Calculated properties

crystal  symmetry  system  measured  theory  remark  surface energy [J/m²]
NiCrO$_4$(011) surface  Cmcm, no. 63  -  -  DFT (r2SCAN)  -  0.61
CoRuGa(11-20) surface  P6$_3$/mmc, no. 194  -  -  DFT (r2SCAN)  -  1.72
Zr$_3$Cr$_2$Ga$_6$(001) surface  Pmmn, no. 59  -  -  DFT (r2SCAN)  -  1.73
6H-A phase of Ba$_3$NiSb$_2$O$_9$(10-10) surface  -  -  -  DFT (r2SCAN)  may be polar  1.20
Cr2B  I4/mcm  (103) surface, no spin  -  DFT (r2SCAN)  -  3.93
CaNdNiO$_4$(211) surface  I4mm, no. 107  -  -  DFT (r2SCAN)  -  1.34
Y$_3$SiTe$_2$(103) surface  Immm, no. 71  -  -  r2SCAN+rVV10  -  0.77
Fe$_5$Si(01-11) surface  P-3m1, no. 164  -  -  DFT (r2SCAN)  -  2.42
scheelite-type ZrSiO$_4$(103) surface  -  -  -  DFT (r2SCAN)  -  1.43
NbNi4As2  P42/mnm  (201) surface, no spin  -  DFT (r2SCAN)  -  1.62
cotunnite-type SrH2  Pnma  (102) surface  -  r2SCAN+rVV10  -  0.61
MgZr2O5  Cmcm  (023) surface  -  DFT (r2SCAN)  -  1.07
stannite CuZn$_2$GaSe$_4$(110) surface  I-42m, no. 121  -  -  DFT (r2SCAN)  -  0.43
Mg$_3$BN$_3$(20-21) surface  P6$_3$/mmc, no. 194  -  -  DFT (r2SCAN)  may be polar  1.37
BeGeN2  Pna21  (210) surface  -  r2SCAN+rVV10  -  2.54
Ga$_2$AlPSe$_3$(10-1) surface  Cm, no. 8  -  -  r2SCAN+rVV10  -  0.71
Cd$_2$Sn$_2$Sb$_3$N(31-1) surface  C2, no. 5  -  -  DFT (r2SCAN)  -  0.41
CaLa$_2$Se$_4$(100) surface  I-42d, no. 122  alternative termination  -  DFT (r2SCAN)  -  0.65
C  Fd-3m  (311) surface  C (diamond, Fd-3m): surface energy = 5 J/m² (freshly cleaved, rounded value)  r2SCAN+rVV10  -  5.08
Sc$_3$PtGe$_3$(113) surface  C2/m, no. 12  -  -  DFT (r2SCAN)  -  1.27
Ca(OH)Cl(10-13) surface  P6$_3$mc, no. 186  -  -  r2SCAN+rVV10  -  0.64
Ca2BiMnO6  Cmc21  (130) surface  -  DFT (r2SCAN)  -  0.61
NbFe$_6$Ge$_6$(11-20) surface  P6/mmm, no. 191  -  -  DFT (r2SCAN)  -  1.55
La$_2$InGe$_2$(310) surface  P4/mbm, no. 127  -  -  DFT (r2SCAN)  -  0.86